CrFe3B2 [Fmm2]
functional: r2SCAN
imaginary dielectric function ε2 (interband only) at 0.5 eV: 47
imaginary dielectric function ε2 (interband only) at 0.75 eV: 50
imaginary dielectric function ε2 (interband only) at 1 eV: 47
imaginary dielectric function ε2 (interband only) at 1.25 eV: 36
imaginary dielectric function ε2 (interband only) at 1.5 eV: 34
imaginary dielectric function ε2 (interband only) at 2 eV: 28

Mg4In [I4/m]
functional: r2SCAN
imaginary dielectric function ε2 (interband only) at 0.5 eV: 119
imaginary dielectric function ε2 (interband only) at 0.75 eV: 95
imaginary dielectric function ε2 (interband only) at 1 eV: 55
imaginary dielectric function ε2 (interband only) at 1.25 eV: 44
imaginary dielectric function ε2 (interband only) at 1.5 eV: 35
imaginary dielectric function ε2 (interband only) at 2 eV: 13

Y3PtAl3Sn2 [P-62m]
functional: r2SCAN
imaginary dielectric function ε2 (interband only) at 3 eV: 19
imaginary dielectric function ε2 (interband only) at 5 eV: 7.6

HfZr6Zn2 [P-1]
functional: r2SCAN
imaginary dielectric function ε2 (interband only) at 3 eV: 15
imaginary dielectric function ε2 (interband only) at 5 eV: 7.0

Cs2In7Bi [P-4m2]
functional: r2SCAN
imaginary dielectric function ε2 (interband only) at 0.5 eV: 46
imaginary dielectric function ε2 (interband only) at 0.75 eV: 27
imaginary dielectric function ε2 (interband only) at 1 eV: 21
imaginary dielectric function ε2 (interband only) at 1.25 eV: 18
imaginary dielectric function ε2 (interband only) at 1.5 eV: 17
imaginary dielectric function ε2 (interband only) at 2 eV: 19

Y2Cu4GaAl3 [P-4m2]
functional: r2SCAN
imaginary dielectric function ε2 (interband only) at 3 eV: 10
imaginary dielectric function ε2 (interband only) at 5 eV: 8.4

Mg8Sn [I4/mmm]
functional: r2SCAN
imaginary dielectric function ε2 (interband only) at 3 eV: 4.4
imaginary dielectric function ε2 (interband only) at 5 eV: 0.93

La2Ir3PtAl4 [P-4m2]
functional: r2SCAN
imaginary dielectric function ε2 (interband only) at 3 eV: 14
imaginary dielectric function ε2 (interband only) at 5 eV: 7.1

V2GaN [R-3m]
functional: r2SCAN
imaginary dielectric function ε2 (interband only) at 3 eV: 13
imaginary dielectric function ε2 (interband only) at 5 eV: 11

Sc4RuGa3 [Pmm2]
functional: r2SCAN
imaginary dielectric function ε2 (interband only) at 0.5 eV: 93
imaginary dielectric function ε2 (interband only) at 0.75 eV: 47
imaginary dielectric function ε2 (interband only) at 1 eV: 30
imaginary dielectric function ε2 (interband only) at 1.25 eV: 22
imaginary dielectric function ε2 (interband only) at 1.5 eV: 25
imaginary dielectric function ε2 (interband only) at 2 eV: 17

Ir3Zn5 [Cmmm]
functional: r2SCAN
imaginary dielectric function ε2 (interband only) at 3 eV: 11
imaginary dielectric function ε2 (interband only) at 5 eV: 9.9

Sc3Pd4P4 [Immm]
functional: r2SCAN
imaginary dielectric function ε2 (interband only) at 3 eV: 16
imaginary dielectric function ε2 (interband only) at 5 eV: 7.6

Nb3Ni2 [I4/mmm]
functional: r2SCAN
imaginary dielectric function ε2 (interband only) at 0.5 eV: 101
imaginary dielectric function ε2 (interband only) at 0.75 eV: 61
imaginary dielectric function ε2 (interband only) at 1 eV: 41
imaginary dielectric function ε2 (interband only) at 1.25 eV: 29
imaginary dielectric function ε2 (interband only) at 1.5 eV: 26
imaginary dielectric function ε2 (interband only) at 2 eV: 29

ZrNiPtAl [F-43m]
functional: r2SCAN
imaginary dielectric function ε2 (interband only) at 3 eV: 11
imaginary dielectric function ε2 (interband only) at 5 eV: 11

Sc6Rh5Au [Cmmm]
functional: r2SCAN
imaginary dielectric function ε2 (interband only) at 3 eV: 6.7
imaginary dielectric function ε2 (interband only) at 5 eV: 12

LaAuCd2 [Cmcm]
functional: r2SCAN
imaginary dielectric function ε2 (interband only) at 3 eV: 10
imaginary dielectric function ε2 (interband only) at 5 eV: 5.8